Simulation summary

| crystal | method | remark | electron barrier [eV] | hole barrier [eV] |
|---|---|---|---|---|
| Ti (10-10) (P63/mmc) on ZrO2 (110) (P21/c) | r2SCAN+rVV10 with HSE06 band edges | this method failed a lab check: a barrier's change between two metals on one substrate | 1.18 | 4.02 |